{"formula": "Ga dangling bond (backed by three N) with added F near the interface of SiO2 on the polar faces of GaN", "case": "interface 1 (SiO2 on Ga-polar GaN(0001)), 0.7 Å into the GaN", "xc": "HSE06", "remark": "one site in one model; shallow levels aren't counted; a lower structure may be missing", "stable charge from the valence band maximum to the conduction band minimum of GaN [e]": 0.00}